{"compound": "amorphous In-Ga-Zn oxide (In:Ga:Zn = 1:1:2)", "system": "Zn atom (bonded to 4 O; 3.86 Å from the defect) at an O vacancy holding one H (charge +1; as H on metal; the missing O was bonded to 1 In and 2 Zn; nearest metals Zn at 1.8 Å, Zn at 1.9 Å, In at 2.8 Å, Zn at 2.8 Å and Zn at 3.3 Å)", "method": "r²SCAN", "remark": "not checked against measurements; a learned potential made the glass; without the cell's charged background, about 0.2 eV higher per unit of positive charge; with the core hole its sign may differ", "initial-state ΔBE(Zn 1s) vs. the Zn mean in the defect-free film [eV]": 0.29, "ΔEB(Zn 1s, initial state) with respect to the same site in the defect-free cell [eV]": 0.10}